## tetragonal Sr2Pt4AgZn3 (P-4m2)
r2SCAN results
density of states at the Fermi level with spin-orbit coupling: 0.21 per eV per atom

## tetragonal TiMn4Pd15 (P4/mmm)
r2SCAN results
average Bader volume of Ti: 9.5 Å3
average Bader volume of Mn: 10.9 Å3
average Bader volume of Pd: 16.2 Å3

## Zr4NbFe5 (P4/mmm)
r2SCAN results
log-log slope of magnetic moment versus volume: 2.47
B: 141 GPa

## cubic Ba8In3 (Pm-3m)
r2SCAN results
real part of the dielectric function at 633 nm: -2.7
dielectric loss factor ε″ at 633 nm wavelength: 7.4